Formula; Symmetry; System; Method; Volume [Å³ per atom]
Cu2PdZn; P4/mmm; -; r2SCAN; 12.8
CuO6V2; C2/c; -; HSE06; 12.9
Cs2I; P42/mnm; -; r2SCAN; 80.4
Pt14Te13; R3; -; r2SCAN+rVV10; 23.5
GaNOZn; Pmn21; -; HSE06; 11.6
HePTa4; I422; NSP calculation; r2SCAN; 15.1
Ni4Cu7Zn; P63; -; r2SCAN; 11.2
CuO3Ta; C2/m; -; r2SCAN; 13.7
NaO4SbSr; P21/c; -; r2SCAN; 13.8
O7PbV2; P-1; -; r2SCAN+U; 17.2
N9Sc7; P4/mmm; -; r2SCAN; 12.2
AgF2HI2K2; C2221; -; r2SCAN+rVV10; 23.9